Relaxed structures from a DFT study of these cases:
- MoF6 adsorbed on θ-TaN(0001), with a full layer of NH in the places of the next N
- the reaction N-H* + MoF6 → N-MoF5* + HF on θ-TaN(0001), with a full layer of NH in the places of the next N

They can include metastable forms and reference structures, such as a clean host or a free molecule. Learned potentials proposed many of the starting structures, and made any amorphous part.

A slab (F6H12MoN48Ta48), relaxed in r2SCAN+rVV10 with the first 36 atoms held:
115
Lattice="10.1499 0 0 -5.0749 8.79 0 0 0 30" pbc="T T F"
Ta 0 0 6
Ta 5.075 0 6
Ta 2.537 1.465 6
Ta 7.612 1.465 6
Ta 0 2.93 6
Ta 5.075 2.93 6
Ta -2.537 4.395 6
Ta 2.537 4.395 6
Ta 0 5.86 6
Ta 5.075 5.86 6
Ta -2.537 7.325 6
Ta 2.537 7.325 6
N 3.383 0 7.44
N 8.458 0 7.44
N 0.846 1.465 7.44
N 5.921 1.465 7.44
N -1.692 2.93 7.44
N 3.383 2.93 7.44
N 0.846 4.395 7.44
N 5.921 4.395 7.44
N -1.692 5.86 7.44
N 3.383 5.86 7.44
N -4.229 7.325 7.44
N 0.846 7.325 7.44
Ta 0 0 8.88
Ta 5.075 0 8.88
Ta 2.537 1.465 8.88
Ta 7.612 1.465 8.88
Ta 0 2.93 8.88
Ta 5.075 2.93 8.88
Ta -2.537 4.395 8.88
Ta 2.537 4.395 8.88
Ta 0 5.86 8.88
Ta 5.075 5.86 8.88
Ta -2.537 7.325 8.88
Ta 2.537 7.325 8.88
N 3.388 0.001 10.31
N 8.463 -0.001 10.31
N 0.844 1.461 10.31
N 5.923 1.469 10.306
N -1.698 2.941 10.327
N 3.38 2.934 10.31
N 0.841 4.395 10.306
N 5.934 4.395 10.327
N -1.698 5.849 10.327
N 3.38 5.856 10.31
N -4.227 7.321 10.306
N 0.844 7.329 10.31
Ta 5.082 0.012 11.758
Ta 2.537 1.465 11.757
Ta 7.622 1.464 11.762
Ta -0.004 2.921 11.762
Ta 5.069 2.938 11.762
Ta 2.523 4.395 11.758
Ta -0.004 5.869 11.762
Ta 5.069 5.852 11.762
Ta -2.527 7.326 11.762
Ta 2.537 7.325 11.757
Ta -5.068 8.778 11.758
Ta -2.538 4.395 11.886
N -1.645 2.85 13.149
N 5.829 4.395 13.149
N -1.645 5.94 13.149
N 3.39 0.002 13.165
N 0.844 1.459 13.165
N 5.935 1.49 13.178
N 3.379 2.935 13.165
N 0.817 4.395 13.178
N 3.379 5.855 13.165
N -4.215 7.3 13.178
N 0.844 7.332 13.165
N 3.39 8.788 13.165
Ta 5.094 0.033 14.621
Ta 7.667 1.44 14.616
Ta 2.537 1.465 14.608
Ta -0.006 2.87 14.616
Ta 5.027 2.966 14.616
Ta 2.5 4.395 14.622
Ta 5.027 5.824 14.616
Ta -0.006 5.92 14.616
Ta -2.483 7.35 14.616
Ta 2.538 7.325 14.608
Ta -5.056 8.757 14.621
N 3.399 0.025 15.849
N 0.859 1.44 15.849
N 5.974 1.555 15.823
N 3.355 2.932 15.849
N 0.741 4.395 15.822
N 3.355 5.859 15.849
N -4.176 7.235 15.822
N 0.859 7.351 15.849
N 3.399 8.766 15.849
N 8.517 2.823 16.063
N 5.805 4.395 16.06
N -1.632 5.967 16.064
H 6.018 1.633 16.833
H -1.287 2.233 16.824
Ta -2.531 4.395 16.816
H 0.647 4.395 16.832
H 5.122 4.393 16.82
H -1.293 6.561 16.824
H -4.133 7.158 16.833
H 3.321 0.03 16.859
H 0.902 1.505 16.859
H 3.391 2.862 16.858
H 3.391 5.928 16.859
H 0.901 7.286 16.859
H 3.321 8.762 16.859
F 6.872 3.207 18.401
F -1.128 4.383 18.385
F 6.883 5.587 18.403
Mo 7.597 4.392 19.979
F 8.174 2.753 20.546
F -1.943 6.021 20.54
F 6.275 4.401 21.312

A slab (F6H12MoN48Ta48), relaxed in r2SCAN+rVV10 with the first 36 atoms held:
115
Lattice="10.1499 0 0 -5.0749 8.79 0 0 0 30" pbc="T T F"
Ta 0 0 6
Ta 5.075 0 6
Ta 2.537 1.465 6
Ta 7.612 1.465 6
Ta 0 2.93 6
Ta 5.075 2.93 6
Ta -2.537 4.395 6
Ta 2.537 4.395 6
Ta 0 5.86 6
Ta 5.075 5.86 6
Ta -2.537 7.325 6
Ta 2.537 7.325 6
N 3.383 0 7.44
N 8.458 0 7.44
N 0.846 1.465 7.44
N 5.921 1.465 7.44
N -1.692 2.93 7.44
N 3.383 2.93 7.44
N 0.846 4.395 7.44
N 5.921 4.395 7.44
N -1.692 5.86 7.44
N 3.383 5.86 7.44
N -4.229 7.325 7.44
N 0.846 7.325 7.44
Ta 0 0 8.88
Ta 5.075 0 8.88
Ta 2.537 1.465 8.88
Ta 7.612 1.465 8.88
Ta 0 2.93 8.88
Ta 5.075 2.93 8.88
Ta -2.537 4.395 8.88
Ta 2.537 4.395 8.88
Ta 0 5.86 8.88
Ta 5.075 5.86 8.88
Ta -2.537 7.325 8.88
Ta 2.537 7.325 8.88
N 3.383 0.001 10.314
N 8.458 0 10.313
N 0.846 1.466 10.314
N 5.92 1.465 10.314
N -1.691 2.93 10.314
N 3.384 2.93 10.314
N 0.845 4.395 10.314
N 5.921 4.394 10.314
N -1.692 5.86 10.314
N 3.383 5.859 10.313
N -4.228 7.325 10.312
N 0.845 7.325 10.314
Ta 0 0.001 11.767
Ta 5.074 0 11.771
Ta 2.538 1.466 11.771
Ta 7.612 1.465 11.77
Ta 0 2.931 11.771
Ta 5.075 2.929 11.771
Ta -2.537 4.394 11.771
Ta 2.537 4.395 11.77
Ta -0.001 5.86 11.772
Ta 5.076 5.859 11.767
Ta -2.537 7.325 11.77
Ta 2.536 7.325 11.767
N 3.382 0.001 13.175
N 0.846 1.465 13.172
N 5.921 1.464 13.175
N -1.691 2.929 13.175
N 3.385 2.931 13.175
N 0.846 4.397 13.175
N 5.921 4.395 13.172
N -1.694 5.86 13.175
N 3.384 5.861 13.168
N -4.229 7.326 13.168
N 0.845 7.325 13.172
N 3.383 8.789 13.168
Ta 0 0.003 14.629
Ta 2.538 1.471 14.642
Ta 7.612 1.463 14.638
Ta 0.003 2.933 14.642
Ta 5.079 2.929 14.642
Ta 2.538 4.396 14.638
Ta 7.614 4.39 14.642
Ta -0.005 5.862 14.642
Ta 5.077 5.858 14.629
Ta -2.538 7.326 14.638
Ta 2.534 7.324 14.629
Ta -0.004 8.788 14.642
N 3.386 5.864 15.848
N 5.917 7.325 15.847
N 3.386 8.787 15.848
N 3.379 0.001 15.868
N 0.844 1.46 15.862
N 5.923 1.461 15.868
N -1.69 2.926 15.868
N 3.386 2.934 15.868
N 0.848 4.398 15.867
N 5.918 4.4 15.863
N -1.697 5.861 15.867
N 0.85 7.326 15.863
H 0.802 1.383 16.872
H 5.936 1.456 16.88
H 3.386 2.948 16.88
H 8.457 2.909 16.88
H 0.863 4.405 16.88
H 5.875 4.475 16.873
H -1.712 5.871 16.88
H 3.416 5.905 16.86
H 0.937 7.328 16.873
H 5.868 7.327 16.86
H 3.409 8.743 16.861
H -1.71 8.782 16.88
F 4.968 6.014 18.507
F 2.725 7.343 18.509
F 4.998 8.626 18.505
Mo 4.233 7.329 19.653
F 3.449 6.004 20.67
F 5.775 7.312 20.664
F 3.479 8.674 20.667

A slab (F6H12MoN48Ta48), relaxed in r2SCAN+rVV10 with the first 36 atoms held:
115
Lattice="10.1499 0 0 -5.0749 8.79 0 0 0 30" pbc="T T F"
Ta 0 0 6
Ta 5.075 0 6
Ta 2.537 1.465 6
Ta 7.612 1.465 6
Ta 0 2.93 6
Ta 5.075 2.93 6
Ta -2.537 4.395 6
Ta 2.537 4.395 6
Ta 0 5.86 6
Ta 5.075 5.86 6
Ta -2.537 7.325 6
Ta 2.537 7.325 6
N 3.383 0 7.44
N 8.458 0 7.44
N 0.846 1.465 7.44
N 5.921 1.465 7.44
N -1.692 2.93 7.44
N 3.383 2.93 7.44
N 0.846 4.395 7.44
N 5.921 4.395 7.44
N -1.692 5.86 7.44
N 3.383 5.86 7.44
N -4.229 7.325 7.44
N 0.846 7.325 7.44
Ta 0 0 8.88
Ta 5.075 0 8.88
Ta 2.537 1.465 8.88
Ta 7.612 1.465 8.88
Ta 0 2.93 8.88
Ta 5.075 2.93 8.88
Ta -2.537 4.395 8.88
Ta 2.537 4.395 8.88
Ta 0 5.86 8.88
Ta 5.075 5.86 8.88
Ta -2.537 7.325 8.88
Ta 2.537 7.325 8.88
N 3.381 0.004 10.309
N 0.85 1.465 10.308
N 5.925 1.465 10.31
N 3.386 2.934 10.306
N 8.456 2.927 10.31
N 0.844 4.398 10.309
N 5.914 4.406 10.33
N -1.697 5.859 10.306
N 3.397 5.86 10.328
N 0.843 7.322 10.308
N 5.914 7.313 10.328
N 3.385 8.786 10.305
Ta 0.011 0.003 11.76
Ta 5.075 0 11.757
Ta 2.545 1.478 11.757
Ta 7.62 1.452 11.759
Ta 0 2.93 11.757
Ta 5.086 2.928 11.764
Ta 2.53 4.404 11.76
Ta 7.608 4.385 11.764
Ta -0.015 5.86 11.757
Ta -2.542 7.335 11.76
Ta 2.529 7.317 11.76
Ta 5.075 5.86 11.894
N 3.286 5.862 13.147
N -4.182 7.411 13.147
N 3.381 0.004 13.164
N 0.854 1.468 13.163
N 5.927 1.462 13.166
N 8.458 2.923 13.167
N 3.398 2.954 13.178
N 5.97 4.31 13.16
N 0.844 4.399 13.164
N -1.72 5.859 13.179
N 0.839 7.319 13.163
N 3.397 8.767 13.177
Ta 0.052 0.018 14.614
Ta 7.632 1.432 14.62
Ta 2.558 1.494 14.616
Ta 0.004 2.929 14.606
Ta 5.132 2.902 14.625
Ta 7.608 4.331 14.625
Ta 2.501 4.435 14.614
Ta -0.035 5.857 14.616
Ta 2.496 7.289 14.614
Ta -2.553 7.377 14.614
Ta -0.001 8.786 14.606
N 3.39 0.016 15.843
N 5.939 1.433 15.849
N 0.863 1.484 15.842
N -1.673 2.899 15.849
N 3.437 3.018 15.815
N 0.829 4.398 15.843
N -1.794 5.858 15.815
N 0.821 7.32 15.841
N 3.438 8.696 15.82
N 3.293 5.881 16.023
N -4.202 7.414 16.023
N 5.995 4.266 16.085
H 3.468 3.102 16.825
H 2.645 5.817 16.813
H -1.882 5.873 16.825
H -3.822 7.943 16.813
H 3.483 8.618 16.83
H 5.863 1.428 16.859
H 0.793 1.469 16.852
H -1.63 2.962 16.859
H 6.334 3.68 16.855
H 0.876 4.332 16.852
Ta 5.099 5.818 16.902
H 0.869 7.374 16.851
H -1.651 8.733 16.852
F 4.007 4.504 18.241
F -3.366 6.107 18.241
F 4.339 7.136 18.433
Mo 5.214 5.621 19.525
F 6.12 4.051 19.838
F 3.703 5.573 20.6
F 6.009 6.908 20.598

A slab (F6H12MoN48Ta48), relaxed in r2SCAN+rVV10 with the first 36 atoms held:
115
Lattice="10.1499 0 0 -5.0749 8.79 0 0 0 30" pbc="T T F"
Ta 0 0 6
Ta 5.075 0 6
Ta 2.537 1.465 6
Ta 7.612 1.465 6
Ta 0 2.93 6
Ta 5.075 2.93 6
Ta -2.537 4.395 6
Ta 2.537 4.395 6
Ta 0 5.86 6
Ta 5.075 5.86 6
Ta -2.537 7.325 6
Ta 2.537 7.325 6
N 3.383 0 7.44
N 8.458 0 7.44
N 0.846 1.465 7.44
N 5.921 1.465 7.44
N -1.692 2.93 7.44
N 3.383 2.93 7.44
N 0.846 4.395 7.44
N 5.921 4.395 7.44
N -1.692 5.86 7.44
N 3.383 5.86 7.44
N -4.229 7.325 7.44
N 0.846 7.325 7.44
Ta 0 0 8.88
Ta 5.075 0 8.88
Ta 2.537 1.465 8.88
Ta 7.612 1.465 8.88
Ta 0 2.93 8.88
Ta 5.075 2.93 8.88
Ta -2.537 4.395 8.88
Ta 2.537 4.395 8.88
Ta 0 5.86 8.88
Ta 5.075 5.86 8.88
Ta -2.537 7.325 8.88
Ta 2.537 7.325 8.88
N 3.384 0.001 10.314
N 8.458 0 10.314
N 0.846 1.466 10.314
N 5.921 1.464 10.314
N -1.691 2.929 10.314
N 3.383 2.93 10.314
N 0.845 4.395 10.314
N 5.921 4.395 10.313
N -1.692 5.86 10.314
N 3.383 5.86 10.313
N -4.229 7.326 10.313
N 0.845 7.325 10.314
Ta 0 0.001 11.769
Ta 5.075 0 11.771
Ta 2.538 1.466 11.771
Ta 7.613 1.464 11.771
Ta 0 2.93 11.772
Ta 5.076 2.929 11.769
Ta -2.537 4.394 11.769
Ta 2.536 4.395 11.769
Ta -0.001 5.86 11.771
Ta 5.075 5.86 11.766
Ta -2.537 7.326 11.769
Ta 2.536 7.325 11.769
N 3.383 0.003 13.174
N 0.848 1.466 13.174
N 5.922 1.465 13.174
N 3.385 2.933 13.173
N 8.458 2.928 13.174
N 0.844 4.397 13.174
N 5.921 4.396 13.169
N -1.695 5.86 13.173
N 3.384 5.86 13.169
N -4.229 7.326 13.169
N 0.844 7.324 13.174
N 3.385 8.787 13.173
Ta 0.003 0.004 14.635
Ta 5.075 0 14.641
Ta 2.542 1.472 14.643
Ta 7.616 1.458 14.643
Ta 0 2.93 14.641
Ta 5.079 2.927 14.635
Ta -2.536 4.391 14.636
Ta 2.533 4.396 14.635
Ta -0.008 5.86 14.643
Ta 5.075 5.861 14.629
Ta -2.536 7.33 14.636
Ta 2.533 7.324 14.636
N 5.919 4.398 15.849
N 3.386 5.86 15.849
N 5.92 7.323 15.849
N 3.382 0.002 15.867
N 0.848 1.464 15.867
N 5.923 1.466 15.867
N 3.389 2.94 15.863
N 8.457 2.929 15.867
N 0.846 4.397 15.867
N -1.703 5.86 15.863
N 0.846 7.323 15.867
N 3.389 8.781 15.863
H 0.842 1.441 16.879
H 5.915 1.49 16.879
H 8.441 2.946 16.879
H 3.428 3.005 16.874
H 0.869 4.402 16.879
H 5.892 4.442 16.862
H -1.78 5.861 16.873
H 3.438 5.855 16.861
H 0.868 7.319 16.879
H 5.894 7.28 16.862
H 3.428 8.714 16.873
H -1.71 8.775 16.879
F 4.311 4.565 18.494
F 6.587 5.858 18.501
F 4.333 7.182 18.5
Mo 5.075 5.865 19.641
F 5.831 4.522 20.654
F 3.534 5.875 20.653
F 5.852 7.188 20.664

A slab (F6H12MoN48Ta48), relaxed in r2SCAN+rVV10 with the first 36 atoms held:
115
Lattice="10.1499 0 0 -5.0749 8.79 0 0 0 30" pbc="T T F"
Ta 0 0 6
Ta 5.075 0 6
Ta 2.537 1.465 6
Ta 7.612 1.465 6
Ta 0 2.93 6
Ta 5.075 2.93 6
Ta -2.537 4.395 6
Ta 2.537 4.395 6
Ta 0 5.86 6
Ta 5.075 5.86 6
Ta -2.537 7.325 6
Ta 2.537 7.325 6
N 3.383 0 7.44
N 8.458 0 7.44
N 0.846 1.465 7.44
N 5.921 1.465 7.44
N -1.692 2.93 7.44
N 3.383 2.93 7.44
N 0.846 4.395 7.44
N 5.921 4.395 7.44
N -1.692 5.86 7.44
N 3.383 5.86 7.44
N -4.229 7.325 7.44
N 0.846 7.325 7.44
Ta 0 0 8.88
Ta 5.075 0 8.88
Ta 2.537 1.465 8.88
Ta 7.612 1.465 8.88
Ta 0 2.93 8.88
Ta 5.075 2.93 8.88
Ta -2.537 4.395 8.88
Ta 2.537 4.395 8.88
Ta 0 5.86 8.88
Ta 5.075 5.86 8.88
Ta -2.537 7.325 8.88
Ta 2.537 7.325 8.88
N 3.384 0.001 10.313
N 8.458 0 10.315
N 0.846 1.464 10.315
N 5.921 1.466 10.314
N -1.691 2.929 10.313
N 3.383 2.93 10.315
N 0.846 4.394 10.313
N 5.92 4.395 10.313
N -1.691 5.86 10.311
N 3.382 5.86 10.314
N 0.846 7.326 10.313
N 5.92 7.325 10.313
Ta -0.001 0 11.771
Ta 5.076 0.002 11.77
Ta 2.538 1.466 11.772
Ta 7.613 1.465 11.771
Ta 0.001 2.928 11.771
Ta 5.074 2.931 11.771
Ta -2.538 4.394 11.765
Ta 2.537 4.395 11.772
Ta 0.001 5.86 11.766
Ta 5.073 5.86 11.77
Ta -2.538 7.326 11.765
Ta 2.537 7.326 11.772
N 3.384 -0.001 13.172
N 8.458 0 13.176
N 0.847 1.463 13.177
N 5.922 1.468 13.176
N -1.69 2.931 13.172
N 3.383 2.931 13.176
N 0.844 4.394 13.172
N 5.921 4.397 13.171
N -1.692 5.86 13.162
N 3.381 5.861 13.176
N -4.229 7.324 13.171
N 0.844 7.327 13.172
Ta 5.078 0.008 14.643
Ta 2.541 1.465 14.642
Ta 7.616 1.467 14.642
Ta 0.004 2.923 14.644
Ta 5.074 2.935 14.642
Ta 2.534 4.394 14.643
Ta 7.611 4.393 14.624
Ta 0.003 5.861 14.624
Ta 5.068 5.861 14.641
Ta -2.538 7.327 14.625
Ta 2.533 7.327 14.643
Ta 5.073 8.787 14.642
N -1.691 5.86 15.826
N 8.458 0 15.869
N 0.849 1.459 15.869
N 5.923 1.471 15.868
N -1.692 2.94 15.862
N 3.383 2.931 15.869
N 0.837 4.4 15.863
N 5.928 4.401 15.859
N 3.379 5.861 15.87
N -4.223 7.321 15.857
N 0.836 7.322 15.862
N -1.693 8.783 15.86
H -1.676 5.847 16.837
H 0.854 1.45 16.881
H 5.92 1.473 16.88
H 3.386 2.927 16.881
H -1.727 3.013 16.873
H 6.019 4.425 16.869
H 0.79 4.461 16.875
H 3.394 5.864 16.882
H -4.124 7.315 16.867
H 0.775 7.263 16.873
H -1.738 8.699 16.87
H 3.388 8.789 16.881
F -2.653 4.736 18.526
F -2.671 7.362 18.486
F -0.408 6.06 18.601
Mo -1.963 6.071 19.68
F 6.595 6.071 20.611
F -1.254 7.421 20.716
F -1.228 4.765 20.755

A slab (F6H12MoN48Ta48), relaxed in r2SCAN+rVV10 with the first 36 atoms held:
115
Lattice="10.1499 0 0 -5.0749 8.79 0 0 0 30" pbc="T T F"
Ta 0 0 6
Ta 5.075 0 6
Ta 2.537 1.465 6
Ta 7.612 1.465 6
Ta 0 2.93 6
Ta 5.075 2.93 6
Ta -2.537 4.395 6
Ta 2.537 4.395 6
Ta 0 5.86 6
Ta 5.075 5.86 6
Ta -2.537 7.325 6
Ta 2.537 7.325 6
N 3.383 0 7.44
N 8.458 0 7.44
N 0.846 1.465 7.44
N 5.921 1.465 7.44
N -1.692 2.93 7.44
N 3.383 2.93 7.44
N 0.846 4.395 7.44
N 5.921 4.395 7.44
N -1.692 5.86 7.44
N 3.383 5.86 7.44
N -4.229 7.325 7.44
N 0.846 7.325 7.44
Ta 0 0 8.88
Ta 5.075 0 8.88
Ta 2.537 1.465 8.88
Ta 7.612 1.465 8.88
Ta 0 2.93 8.88
Ta 5.075 2.93 8.88
Ta -2.537 4.395 8.88
Ta 2.537 4.395 8.88
Ta 0 5.86 8.88
Ta 5.075 5.86 8.88
Ta -2.537 7.325 8.88
Ta 2.537 7.325 8.88
N 3.381 0.004 10.309
N 0.85 1.465 10.308
N 5.925 1.465 10.31
N 3.386 2.934 10.306
N 8.456 2.927 10.31
N 0.844 4.398 10.309
N 5.914 4.406 10.33
N -1.697 5.859 10.306
N 3.397 5.86 10.328
N 0.844 7.322 10.308
N 5.914 7.313 10.328
N 3.385 8.786 10.305
Ta 0.011 0.003 11.76
Ta 5.075 0 11.757
Ta 2.545 1.478 11.758
Ta 7.62 1.452 11.759
Ta 0 2.93 11.757
Ta 5.086 2.928 11.764
Ta 2.53 4.404 11.761
Ta 7.608 4.385 11.764
Ta -0.015 5.86 11.757
Ta -2.541 7.336 11.76
Ta 2.529 7.317 11.76
Ta 5.075 5.86 11.894
N 3.286 5.862 13.148
N -4.181 7.411 13.148
N 3.381 0.005 13.164
N 0.854 1.468 13.163
N 5.927 1.462 13.166
N 8.458 2.923 13.166
N 3.398 2.954 13.178
N 5.97 4.31 13.159
N 0.843 4.399 13.164
N -1.719 5.859 13.179
N 0.84 7.319 13.163
N 3.397 8.767 13.178
Ta 0.053 0.019 14.614
Ta 7.632 1.432 14.62
Ta 2.557 1.494 14.616
Ta 0.003 2.93 14.606
Ta 5.132 2.904 14.624
Ta 7.607 4.333 14.624
Ta 2.5 4.434 14.614
Ta -0.035 5.858 14.616
Ta 2.495 7.289 14.615
Ta -2.552 7.378 14.614
Ta -0.001 8.787 14.606
N 3.391 0.018 15.843
N 5.938 1.435 15.848
N 0.863 1.484 15.842
N -1.674 2.901 15.848
N 3.437 3.019 15.816
N 0.827 4.398 15.843
N -1.794 5.859 15.815
N 0.821 7.32 15.841
N 3.438 8.696 15.819
N 3.288 5.877 16.025
N -4.195 7.417 16.024
N 5.992 4.273 16.079
H 3.469 3.101 16.825
H 2.642 5.829 16.818
H -1.881 5.872 16.825
H -3.827 7.951 16.816
H 3.484 8.615 16.829
H 5.862 1.43 16.858
H 0.792 1.469 16.852
H -1.632 2.965 16.858
H 6.327 3.689 16.852
H 0.874 4.334 16.853
Ta 5.095 5.829 16.901
H 0.868 7.376 16.851
H -1.652 8.734 16.853
F -3.366 6.076 18.246
F 4.046 4.487 18.252
F 4.299 7.18 18.388
Mo 5.182 5.687 19.519
F 6.075 4.156 20.015
F 5.963 7.023 20.537
F 3.641 5.652 20.551

A slab (F6H12MoN48Ta48, net moment 0.9 μB), relaxed in r2SCAN+rVV10 with the first 36 atoms held:
115
Lattice="10.1499 0 0 -5.0749 8.79 0 0 0 30" pbc="T T F"
Ta 0 0 6
Ta 5.075 0 6
Ta 2.537 1.465 6
Ta 7.612 1.465 6
Ta 0 2.93 6
Ta 5.075 2.93 6
Ta -2.537 4.395 6
Ta 2.537 4.395 6
Ta 0 5.86 6
Ta 5.075 5.86 6
Ta -2.537 7.325 6
Ta 2.537 7.325 6
N 3.383 0 7.44
N 8.458 0 7.44
N 0.846 1.465 7.44
N 5.921 1.465 7.44
N -1.692 2.93 7.44
N 3.383 2.93 7.44
N 0.846 4.395 7.44
N 5.921 4.395 7.44
N -1.692 5.86 7.44
N 3.383 5.86 7.44
N -4.229 7.325 7.44
N 0.846 7.325 7.44
Ta 0 0 8.88
Ta 5.075 0 8.88
Ta 2.537 1.465 8.88
Ta 7.612 1.465 8.88
Ta 0 2.93 8.88
Ta 5.075 2.93 8.88
Ta -2.537 4.395 8.88
Ta 2.537 4.395 8.88
Ta 0 5.86 8.88
Ta 5.075 5.86 8.88
Ta -2.537 7.325 8.88
Ta 2.537 7.325 8.88
N 3.381 0.003 10.308
N 0.85 1.465 10.308
N 5.925 1.465 10.31
N 3.387 2.935 10.306
N 8.456 2.927 10.31
N 0.844 4.399 10.308
N 5.914 4.406 10.33
N -1.697 5.859 10.306
N 3.396 5.86 10.328
N 0.843 7.322 10.308
N 5.914 7.314 10.328
N 3.385 8.786 10.305
Ta 0.011 0.003 11.76
Ta 5.074 0 11.757
Ta 2.545 1.478 11.758
Ta 7.62 1.452 11.759
Ta 0.001 2.93 11.756
Ta 5.086 2.928 11.765
Ta 2.53 4.404 11.761
Ta 7.608 4.384 11.764
Ta -0.015 5.86 11.757
Ta -2.542 7.335 11.76
Ta 2.529 7.317 11.76
Ta 5.075 5.86 11.894
N 3.286 5.863 13.146
N -4.182 7.412 13.146
N 3.38 0.004 13.163
N 0.855 1.468 13.162
N 5.928 1.461 13.166
N 8.458 2.922 13.166
N 3.398 2.954 13.177
N 5.97 4.31 13.159
N 0.844 4.4 13.163
N -1.72 5.859 13.178
N 0.839 7.319 13.162
N 3.397 8.767 13.177
Ta 0.053 0.016 14.616
Ta 7.632 1.431 14.619
Ta 2.559 1.495 14.615
Ta 0.005 2.93 14.605
Ta 5.134 2.903 14.627
Ta 7.606 4.33 14.626
Ta 2.504 4.439 14.616
Ta -0.036 5.857 14.615
Ta 2.498 7.288 14.616
Ta -2.559 7.376 14.615
Ta -0.002 8.786 14.605
N 3.39 0.017 15.839
N 5.94 1.431 15.845
N 0.864 1.486 15.838
N -1.671 2.897 15.845
N 3.439 3.021 15.813
N 0.828 4.398 15.838
N -1.797 5.858 15.813
N 0.819 7.32 15.838
N 3.438 8.696 15.82
N 3.277 5.885 16.016
N -4.197 7.43 16.015
N 6.005 4.25 16.079
H 0.796 1.464 16.848
H 3.473 3.116 16.823
H 0.88 4.338 16.848
H 2.648 5.812 16.819
H -1.896 5.876 16.823
H 0.872 7.367 16.848
H -3.821 7.938 16.819
H 3.486 8.613 16.83
H -1.659 8.73 16.849
H 5.87 1.436 16.856
H -1.64 2.96 16.855
H 6.328 3.692 16.878
Ta 5.105 5.808 16.9
F 3.978 4.517 18.184
F -3.362 6.137 18.183
F 4.356 7.113 18.418
Mo 5.235 5.587 19.521
F 6.165 3.974 19.557
F 3.764 5.495 20.657
F 6.057 6.813 20.656

A slab (F5H11MoN48Ta48), relaxed in r2SCAN+rVV10 with the first 36 atoms held:
113
Lattice="10.1499 0 0 -5.0749 8.79 0 0 0 30" pbc="T T F"
Ta 0 0 6
Ta 5.075 0 6
Ta 2.537 1.465 6
Ta 7.612 1.465 6
Ta 0 2.93 6
Ta 5.075 2.93 6
Ta -2.537 4.395 6
Ta 2.537 4.395 6
Ta 0 5.86 6
Ta 5.075 5.86 6
Ta -2.537 7.325 6
Ta 2.537 7.325 6
N 3.383 0 7.44
N 8.458 0 7.44
N 0.846 1.465 7.44
N 5.921 1.465 7.44
N -1.692 2.93 7.44
N 3.383 2.93 7.44
N 0.846 4.395 7.44
N 5.921 4.395 7.44
N -1.692 5.86 7.44
N 3.383 5.86 7.44
N -4.229 7.325 7.44
N 0.846 7.325 7.44
Ta 0 0 8.88
Ta 5.075 0 8.88
Ta 2.537 1.465 8.88
Ta 7.612 1.465 8.88
Ta 0 2.93 8.88
Ta 5.075 2.93 8.88
Ta -2.537 4.395 8.88
Ta 2.537 4.395 8.88
Ta 0 5.86 8.88
Ta 5.075 5.86 8.88
Ta -2.537 7.325 8.88
Ta 2.537 7.325 8.88
N 3.382 0.002 10.315
N 8.458 -0.001 10.312
N 0.847 1.465 10.314
N 5.92 1.466 10.314
N -1.691 2.93 10.312
N 3.383 2.93 10.316
N 0.847 4.395 10.314
N 5.92 4.394 10.314
N -1.692 5.861 10.312
N 3.382 5.858 10.315
N -4.229 7.325 10.313
N 0.846 7.325 10.313
Ta 5.073 0.004 11.768
Ta 2.538 1.468 11.777
Ta 7.614 1.466 11.767
Ta 0.004 2.93 11.767
Ta 5.073 2.93 11.774
Ta -2.536 4.394 11.767
Ta 2.538 4.392 11.777
Ta 0.001 5.862 11.767
Ta 5.073 5.856 11.768
Ta -2.539 7.326 11.768
Ta 2.536 7.324 11.768
Ta -5.074 8.788 11.767
N 3.378 0.009 13.177
N 0.852 1.463 13.174
N 5.92 1.471 13.174
N -1.684 2.93 13.166
N 3.382 2.93 13.185
N 0.852 4.397 13.174
N 5.92 4.39 13.174
N -1.692 5.863 13.167
N 3.378 5.851 13.178
N 0.842 7.334 13.169
N 5.917 7.316 13.169
N 3.383 8.788 13.167
Ta 5.067 0.017 14.632
Ta 7.622 1.467 14.63
Ta 0.017 2.93 14.632
Ta -2.527 4.393 14.63
Ta 5.067 5.844 14.632
Ta 0 5.871 14.627
Ta -2.546 7.327 14.635
Ta 2.529 7.323 14.635
Ta 5.074 8.779 14.627
Ta 2.534 1.465 14.677
Ta 5.064 2.93 14.654
Ta 2.533 4.396 14.677
N 0.814 1.448 15.844
N 5.955 1.459 15.84
N 0.814 4.412 15.844
N 5.955 4.402 15.84
N -1.688 2.93 15.854
N -1.692 5.862 15.856
N 3.379 5.888 15.861
N 0.84 7.331 15.857
N 5.916 7.319 15.857
N -1.695 8.762 15.861
N 3.384 8.788 15.856
N 3.442 2.931 16.054
H 8.459 0.001 16.868
H 0.819 1.422 16.859
H 5.893 1.428 16.85
H -1.689 2.93 16.867
H 0.818 4.437 16.859
H 5.894 4.432 16.85
H -1.692 5.857 16.868
H 3.433 5.873 16.873
H 0.832 7.339 16.87
H 5.909 7.311 16.87
H -1.642 8.777 16.873
Mo 3.235 2.931 17.949
F 4.397 1.433 18.022
F 4.398 4.428 18.023
F 1.859 1.689 18.299
F 1.86 4.173 18.3
F 3.694 2.929 19.779
